Computed values

Task: estimate the hybrid DFT (HSE06) result for ordered BeSn₀.₅Ge₀.₅As₂ (I4̄, #82).
Answer: calculated energy gap 1.30 eV

Q: What does DFT (r2SCAN) give for AuNi₃C (Pm3̄m, #221)?
A: The bulk modulus K is 222 GPa.

Task: estimate the DFT (r2SCAN) result for ZnPdTiMg (F4̄3m, #216).
Answer: density of states at the Fermi level 0.59 per eV per atom

Q: What does r2SCAN + spin-orbit coupling give for SnMnGeO₆ (P4₂nm, #102)?
A: The MAE density is -0.13 MJ/m³, the magnetocrystalline anisotropy energy is -0.072 meV per magnetic atom and the net spin magnetization is 0.38 T.

Q: What does r2SCAN+rVV10 give for Ac₂PmTl₃Se₆ (C2/m, #12)?
A: The conduction-band density-of-states effective mass is 1.9 m_0, the conduction band effective density of states N_c at 300 K is 6.5e+19 cm⁻³, the energy difference between the first and second conduction bands is 0.07 eV, the hole effective mass m_h* is 0.34 m_0, the density of states effective mass of holes is 0.34 m_0 and the effective density of states in the valence band at 300 K is 4.9e+18 cm⁻³.

Task: estimate the DFT (r2SCAN) result for PtNi₈B₂ (C2/m, #12).
Answer: magnetic moment 0.06 μB per atom

Q: What does DFT (r2SCAN) give for PtPd₈Ca₃ (R3̄m, #166)?
A: The L* value is 82, the redness (a*) is 0.00, the CIELAB b* is 7 and the colour coordinate C* (CIELAB) is 7.

Task: estimate the r2SCAN + spin-orbit coupling result for C13H8N4S4 (C2/c).
Answer: valence-band spin splitting 0.00 meV, linear-in-k valence-band spin-splitting parameter 0.00 eV Å, CB spin splitting 0.00 meV and conduction band spin splitting parameter α_c 0.00 eV Å